Calculations on the intermediate in the aqueous oxidation of the Si-Si bond of SiH2(OH)-SiH2F (a cluster model of silicon) by H2O2 (3 further explicit waters, etchant at 1 mol/L, multistep oxidation; at this point: with the bond whole) with B3LYP-D4/C-PCM yield an internuclear distance of the scissile Si–Si bond to the leaving group of 2.353 Å.

Calculations on the third transition state in the aqueous cleavage of the Si-Si bond of Si(OSiH3)2(SiH3)-SiH3 (a cluster model of silicon under its native oxide) by OH⁻ (3 further explicit waters, etchant at 1 mol/L, associative path; at this point: H transfer) with B3LYP-D4/C-PCM yield an internuclear distance of the scissile Si–Si bond to the leaving group of 4.080 Å and an abs(ν_imag) of 678 cm-1.

Calculations on the first transition state in the aqueous cleavage of the Si-Si bond of Si(SiH3)(OH)2-SiH3 (a cluster model of silicon) by water (helped by H3PO4) (3 further explicit waters, etchant at 1 mol/L, direct path with no adduct; at this point: Si-O forms, Si-Si breaks and H transfer) with B3LYP-D4/C-PCM yield an internuclear distance of the scissile Si–Si bond to the leaving group of 3.209 Å, an abs(ν_imag) of 66 cm-1, a length of the partially formed Si-O bond of 1.692 Å and a ∠(incoming group···central atom–leaving group) of 175 deg.

With ωB97X-D3(BJ), we obtain for the gas-phase oxidative addition RhCp(CO) + Si2H6 → Rh(SiH3)2Cp(CO) a distance between the formerly bonded Si atoms in the product of 2.98 Å, a product Mayer bond order (MBO) for the broken Si–Si bond of 0.12, a Rh-Si distance (shorter new bond in the product) of 2.32 Å, a Rh-Si Mayer bond order (shorter new bond in the product) of 0.85, a Rh-Si distance (longer new bond in the product) of 2.33 Å and a Rh-Si Mayer bond order (longer new bond in the product) of 0.84.

Calculations on the intermediate in the aqueous cleavage of the Si-Si bond of Si(SiH3)2(OH)-SiH3 (a cluster model of silicon) by HF with H3O⁺ (3 further explicit waters, etchant at 1 mol/L, its parts already together, associative path; at this point: adduct) with B3LYP-D4/C-PCM yield an internuclear distance of the scissile Si–Si bond to the leaving group of 2.439 Å, a length of the new Si-F bond of 1.860 Å and an angle between the newly formed bond and the leaving-group bond of 176 deg.

Calculations on the first intermediate in the aqueous cleavage of the Si-Si bond of Si(OH)-Si at a corner of a ten-atom cage cut from silicon and capped with H, as on a (111) face (a cluster model of silicon) by HF2⁻ (3 further explicit waters, etchant at 1 mol/L, associative path; at this point: adduct) with B3LYP-D4/C-PCM yield an internuclear distance of the scissile Si–Si bond to the leaving group of 2.497 Å, a length of the new Si-F bond of 1.835 Å and an angle between the newly formed bond and the leaving-group bond of 176 deg.

With B3LYP-D4/C-PCM, we obtain for the first transition state in the aqueous cleavage of the Si-Si bond of SiH2(OH)-SiH2SiH3 (a cluster model of silicon) by HF (3 further explicit waters, etchant at 1 mol/L, associative path; at this point: Si-F forms and H transfer) an internuclear distance of the scissile Si–Si bond to the leaving group of 2.344 Å, an abs(ν_imag) of 167 cm-1, a length of the partially formed Si-F bond of 2.163 Å and a ∠(incoming group···central atom–leaving group) of 84 deg.

Calculations on Si(OH)3–SiH2CH3 in aqueous solution (starting species, no attack yet on the dash-marked bond) with B3LYP-D4/C-PCM yield an internuclear distance of the scissile Si–Si bond to the leaving group of 2.340 Å.

Calculations on the first transition state in the aqueous cleavage of the Si-Si bond of Si(OH)3-SiH3 (a cluster model of silicon) by OH⁻ with N(CH3)4⁺ (3 further explicit waters, etchant at 1 mol/L, its parts already together, associative path; at this point: Si-O forms) with B3LYP-D4/C-PCM yield an internuclear distance of the scissile Si–Si bond to the leaving group of 2.336 Å, an abs(ν_imag) of 139 cm-1, a length of the partially formed Si-O bond of 2.421 Å and a ∠(incoming group···central atom–leaving group) of 76 deg.

With B3LYP-D4/C-PCM, we obtain for the first transition state in the aqueous cleavage of the Si-Si bond of Si(GeH3)2(OH)-SiH3 (a cluster model of SiGe) by OH⁻ (3 further explicit waters, etchant at 1 mol/L, associative path; at this point: Si-O forms) an internuclear distance of the scissile Si–Si bond to the leaving group of 2.343 Å, an abs(ν_imag) of 50 cm-1, a length of the partially formed Si-O bond of 2.622 Å and a ∠(incoming group···central atom–leaving group) of 74 deg.